{"compound": "Rh(111) whose terrace holds 4.0 F atoms per nm²", "system": "etch step *RhF3 + *F → RhF4(g) (the Rh is an adatom, and takes F from the terrace), 0.99 nm^2 surface supercell", "method": "rev-vdW-DF2//r2SCAN+rVV10", "remark": "not checked against measurements; its electronic state is in doubt; r2SCAN+rVV10's magnetism here may be an artefact", "reaction energy to the adsorbed products, before desorption [eV]": -0.15, "reaction energy to the adsorbed product in its most stable configuration found [eV]": -0.28}
{"compound": "adsorbed AlCl3 on clean ZrN(100)", "system": "0.73 intact molecules per nm²", "method": "vdW-DF2", "shortest interfacial Al-N bond, adsorbate Al to substrate N [Å]": 1.86}
{"compound": "Cu(100) (clean surface)", "system": "ordered monolayer of the carboxylic acid C3H6O2 (R-COOH → RCOO* + ½ H2, R = ethyl)", "method": "optB88-vdW on rev-vdW-DF2 geometries", "remark": "not checked against measurements; a small difference, which magnifies errors", "incremental reaction energy per added molecule (3.94 → 4.51 nm⁻², negative if exothermic) [eV]": -1.4, "incremental reaction energy per added molecule (4.51 → 5.26 nm⁻², negative if exothermic) [eV]": -1.4}
{"compound": "the gas-phase reaction CH3NHCH2CH2N(CH3)CH3 → CH3NHCHCH2 + HN(CH3)2", "method": "transition-state theory on ωB97M(2)//PBE0-D3(BJ) with Lindemann falloff", "remark": "the same calculation in ωB97M-V missed its lab check on main-group rates", "log10 of the pressure-dependent rate constant in s⁻¹ at 300 °C and 100 Pa of N2": -11.0}
{"compound": "Ruddlesden-Popper Sr3Ti2O7", "system": "(001) film at +0.5% biaxial strain, space group I4/mmm, the ideal Ruddlesden-Popper cell's axes a ≤ b, single domain at 0 K and fixed strain", "method": "r2SCAN+rVV10 with PBEsol's Born charges and ε∞", "remark": "this method missed its lab check", "large-signal εr (E ⊥ film plane, ±1 MV/cm)": 26.8, "induced out-of-plane polarisation at a field of 1 MV/cm [μC/cm2]": 2.28, "energy-storage density W at 1 MV/cm normal to the film [J/cm³]": 1.14}
{"compound": "isolated neutral V–Se diatomic system", "system": "collision treated classically, repulsive wall only, lowest state found, as a function of relative translational energy", "method": "scalar-relativistic LDA", "remark": "not checked against measurements", "MTCS at 100 eV [Å²]": 3.78, "MTCS at 300 eV [Å²]": 2.33, "MTCS at 1000 eV [Å²]": 1.18, "MTCS at 3000 eV [Å²]": 0.591}
{"compound": "amorphous phase of In-Ga-Zn-O with 1:3:6 cation stoichiometry", "system": "Ga atom (neighbours O at 1.82, 1.83, 1.91 and 2.21 Å; nearest metal Zn at 3.02 Å; 1.85 Å from the defect) at an O vacancy (charge +1; the missing O was bonded to 1 Ga and 2 Zn; nearest metals Zn at 1.8 Å, Ga at 1.8 Å, Ga at 2.8 Å, Zn at 2.9 Å and Zn at 3.4 Å)", "method": "HSE06 on r2SCAN geometries", "remark": "a learned potential made the glass; it may ionize in a larger cell; this form is never the stable one in HSE06", "integrated s spin density within the atom's PAW sphere [electrons]": 0.046, "p component of the local spin magnetization in the PAW sphere [electrons]": 0.054, "d-projected spin population within the atomic PAW sphere [electrons]": 0.009}
{"compound": "the gas-phase reaction [Zr(OiPr)4]2 → 2 Zr(OiPr)4", "method": "a collision-limit estimate on r2SCAN-D4//PBE0-D3(BJ)", "remark": "not checked against measurements", "upper-bound log10 k(p→∞) at 200 °C, with k in s⁻¹": 7.9, "upper-bound log10 k(p→∞) at 300 °C, with k in s⁻¹": 10.7, "upper-bound log10 k(p→∞) at 400 °C, with k in s⁻¹": 12.7}
{"compound": "an O vacancy near the interface of amorphous HfO2 on amorphous In2O3", "system": "0.7 Å into the amorphous HfO2 from interface 2, total charge +1, reaction: H in the O vacancy → the vacancy + H on a nearby anion", "method": "r²SCAN", "remark": "one path at one site in one model; may include a change elsewhere in the stack; not checked against measurements", "ΔE‡ (forward) [eV]": 1.92}
{"compound": "Ni in place of one Al atom 2.2 Å below the Al/Ir-terminated IrAl(110) surface", "method": "RPBE on rescaled rev-vdW-DF2 geometries", "remark": "the same calculation in rev-vdW-DF2 missed its lab check on pure metals", "ΔE_subst with ferromagnetic Ni(s) as source and Al(s) as sink [eV]": 2.23, "impurity segregation energy, E(this site) − E(same site type 4.4 Å deep) [eV]": -0.04}
{"compound": "amorphous indium gallium zinc oxide (In:Ga:Zn = 1:1:2 in atomic ratio) with interstitial oxygen", "system": "peroxide-type site, coordination in charge state 0: O_a (Zn 2.01 Å, In 2.17 Å), O_b (Zn 1.97 Å, In 2.29 Å), Fermi level: CBM, reference: ½O2", "method": "HSE06", "remark": "a learned potential made the glass; not checked against measurements, and a related check on crystals missed; one site in one model", "energy of formation for charge state 0 [eV]": 0.55}
{"compound": "the reactant complex of the gas-phase protolysis TiI4 + N2H4 → Ti(NH2NH)I3 + HI", "system": "singlet", "method": "ωB97X-D3(BJ)", "r_Ti–I (bond cleaved in the reaction) [Å]": 2.67, "MBO of the Ti–I bond that breaks in the reaction": 1.00, "r_H–N (bond cleaved in the reaction) [Å]": 1.01, "MBO of the H–N bond that breaks in the reaction": 0.93, "Ti–N distance (bond formed in the reaction) [Å]": 2.18, "Ti-N Mayer bond order (bond formed by the reaction)": 0.89}
{"compound": "loss of one Te atom from Te(NH2) to give NH2 in the gas phase", "method": "PBE0-D3(BJ)//ωB97X-D3(BJ)", "remark": "not checked against measurements", "ΔE_diss(0 K) [eV]": 2.26}
{"compound": "β-trisilicon tetranitride", "system": "N-on-Si antisite, spin magnetic moments of 0 and 1 μB in charge states -1 and -2, respectively", "method": "HISS", "remark": "this method missed its lab check", "trap level Et − Ev (−/2−) [eV]": 3.37, "trap depth Ec − Et (−/2−) [eV]": 3.26}
{"compound": "R-stacked bilayer MoS2 sliding from the AbA BcB to the AbA CaC configuration", "system": "+1% equibiaxial strain, bottom-up stacking notation, uppercase anions", "method": "r2SCAN+rVV10", "remark": "not checked against measurements", "maximum interlayer shear stress [MPa]": 465, "monolayer 2D elastic constant C11 [N/m]": 134.5, "monolayer 2D elastic constant C12 [N/m]": 33.9}
{"compound": "Si", "space_group": "Fd-3m", "system": "ordered alloy with Se on 1 of 16 Si sites, neutral Si15Se cell of symmetry F-43m, in shear on (111) along [11-2], other stresses relaxed", "method": "HSE06 on r2SCAN geometries", "remark": "on a coarse k-mesh that may miss the band edges", "bandgap between the highest occupied and lowest unoccupied states at the maximum of the r2SCAN stress–strain curve (zero if the guest species contributes free carriers) [eV]": 0.00}
{"compound": "MoOBr4* on the Si-terminated hexagonal MoSi2(10-11) surface", "method": "detailed balance with unit sticking on rev-vdW-DF2", "remark": "this method missed its lab check on binding energies; the surface itself rearranges", "lg(k_des/s⁻¹) at T = 200 °C": -17.6, "lg(k_des/s⁻¹) at T = 300 °C": -11.4, "lg(k_des/s⁻¹) at T = 400 °C": -7.0}
{"compound": "tetragonal (P42/nmc) Hf0.5Zr0.5O2 with Sr on 3.12% of the cation sites and compensating vacancies on 1.56% of the O sites", "system": "clamped to the polar phase's (111) plane at -3% biaxial strain, in its own lowest orientation, one quasi-random Zr16Hf15SrO63 cell", "method": "LDA", "remark": "the same calculation in r2SCAN+rVV10 missed its lab check; the tetragonal cell is distorted, and is tetragonal only on average", "mean static dielectric constant at fixed strain": 22.9, "out-of-plane static permittivity at fixed strain, fourfold axis about 55° from the film normal": 22.2, "minimum principal value of the static relative permittivity tensor at fixed strain": 18.7, "intermediate principal static dielectric constant at constant strain": 24.3, "largest principal static εr at constant strain": 25.7}
{"compound": "perovskite CaTiO3 with 1 Sc for Ti and 1 F for O in 8 formula units", "system": "lowest arrangement found, stress-free, space group P1, pseudocubic axes a ≤ b ≤ c", "method": "PBEsol on r2SCAN+rVV10 geometries", "remark": "not checked against measurements", "average fluorine Born charge along a [e]": -1.30, "site-averaged b-axis Born effective charge of fluorine [e]": -1.35, "mean Born effective charge Z*cc of F [e]": -2.30}
{"compound": "aqueous-phase Si–O bond scission in the SiO2 model cluster SiF3-OSiH3 by H2O with the assistance of H2PO4⁻", "system": "3 additional explicit H₂O, etchant at 1 mol L⁻¹, alternative pathway (associative) rather than the lowest found", "method": "r2SCAN-D4/SMD//B3LYP-D4", "remark": "this method missed its lab check", "free energy of activation ΔG_act (25 °C, max. rise from reactants or any prior minimum) [kJ mol⁻¹]": 49.5}
{"compound": "polar Pca2₁ ZrO2 containing Ga on 6.25% of cation sites together with compensating O-site vacancies on 1.56% of O sites", "system": "(001) film, -3% biaxial strain, one Zr30Ga2O63 SQS", "method": "HSE06 on r2SCAN+rVV10 geometries", "remark": "not checked against measurements", "calculated energy band gap (counting any defect levels) [eV]": 5.27}
{"compound": "amorphous phase of In-Ga-Zn-O with 10:1:1 cation stoichiometry", "system": "In atom (neighbours O at 2.11, 2.21, 2.22, 2.34 and 2.46 Å; H at 1.84 Å; nearest metal In at 3.36 Å; 1.84 Å from the defect) at an O vacancy holding two H (charge 0; as two H on metals; the missing O was bonded to 3 In; nearest metals In at 1.7 Å, In at 2.3 Å, In at 2.3 Å, In at 3.1 Å and In at 3.6 Å)", "method": "HSE06 on r2SCAN geometries", "remark": "such values missed their lab check, which had only other elements; a learned potential made the glass; the sign means little, as η is near 1", "quadrupole coupling constant C_Q of ¹¹⁵In [MHz]": -268, "quadrupolar asymmetry parameter ηQ": 0.91}
{"compound": "the reaction SiF2N(CH3)2* → SiFN(CH3)2* + F* on Si-terminated Mo3Si(110)", "method": "RPBE//rev-vdW-DF2", "intrinsic activation energy of the surface step, from the adsorbed reactant [eV]": 0.85}
{"compound": "freestanding (111)-oriented ZrO2 thin film 5 cation layers thick, cut from the ferroelectric orthorhombic Pca2_1 phase", "system": "bulk polarization along c, 1×2 supercell, F⁻ bound to the positive termination and F in place of O on the negative one, 3 of each per 92 Å² cell", "method": "r2SCAN+rVV10", "remark": "not checked against measurements; the k-mesh can miss a band edge", "EA (bulk band edge, positive polar face) [eV]": 2.72, "depth of the bulk conduction band minimum below the vacuum level of the negative polar face [eV]": 2.34}
{"compound": "platinum in place of an tantalum atom in amorphous Ta2N", "system": "unweighted average over sites", "method": "RPBE on r2SCAN geometries", "remark": "not checked against measurements; a learned potential made the glass", "substitution energy with bulk Pt and bulk Ta as reference states [eV]": 1.05}
{"compound": "bare (110) face of tungsten", "system": "butanal adsorbed, simulation cell cross-section 1.13 nm²", "method": "rev-vdW-DF2//r2SCAN+rVV10", "remark": "this method missed its lab check on desorption", "non-dissociative adsorption energy (negative if bound) [eV]": -2.35}
{"compound": "in-plane V_Se–V_Se complex in freestanding single-layer GaSe", "method": "r2SCAN+rVV10", "preferred charge state when the Fermi level lies at the middle of the band gap [e]": 0.00}
{"compound": "MFM capacitor at V = 0 (film: Pca21 Hf0.5Zr0.5O2 (001), both electrodes: TiN (111) with Ti termination)", "system": "8 cation planes thick, ordered alloy, rock-salt TiN strained to fit the film, abrupt single-domain model, polarization counted from cubic fluorite, with 1 O removed for each outermost cation at its top interface, polarized away from the top interface", "method": "TASK on r2SCAN+rVV10 geometries", "remark": "not checked against measurements; the film became distorted at an interface", "normal component of the electric field within the film (negative if directed against the polarisation) [MV/cm]": -4.0}
{"compound": "dissociation of adsorbed O2 into 2 adsorbed O atoms on Pt(111)", "method": "harmonic transition-state theory on rev-vdW-DF2", "remark": "this method missed its lab check on barriers", "log10 of the forward rate coefficient in s⁻¹ at 200 °C": 9.8, "log10 of the forward rate coefficient in s⁻¹ at 300 °C": 10.4, "log10 of the forward rate coefficient in s⁻¹ at 400 °C": 10.8, "common logarithm of the rate constant of the back reaction in s⁻¹ per site, at 300 °C and unit coverages": -5.4, "log10 of the reaction probability per gas-surface collision at 300 °C": -0.1}
{"compound": "β-Ga2O3 (C2/m) with W on 2.5% of the Ga sites (9.5×10²⁰ cm⁻³)", "system": "periodic array of neutral dopants, site beside 6 O, at the undoped r2SCAN lattice, no spin-orbit coupling", "method": "LAK on r2SCAN geometries", "remark": "not checked against measurements; dopant states pin the Fermi level, so the carrier count is an estimate", "EF − EC [eV]": 0.147}
{"compound": "amorphous SiO2 with 4.1 OH per 100 Å² of surface", "system": "reaction O-H* + HfCl4 → O-HfCl3* + HCl at a full inhibitor layer of butyl(dimethylamino)dimethylsilane (bound by SiMe2(nBu)(NMe2) + H* → SiC6H15* + C2H7N; 2.1 per nm²), less one molecule per cell,, simulation cell cross-section 1.45 nm²", "method": "HSE06-D3(BJ)//r2SCAN+rVV10", "remark": "not checked against measurements; one patch of a glass that a learned potential made; the slab has a lower form", "ETS relative to the separated reactants [eV]": -0.44, "activation barrier from the adsorbed state [eV]": 0.61, "ΔETS, inhibited minus uninhibited surface, each at its best site [eV]": 0.29, "adsorbed-product state energy with respect to the isolated reactants [eV]": -0.80, "ΔE_rxn (separated reactants → separated products) [eV]": -0.50}
{"compound": "gaseous Se(CF3)2", "system": "name: bis(trifluoromethyl)selenium", "method": "ωB97M-V without VV10//ωB97X-D3(BJ)", "electric dipole moment [D]": 1.17}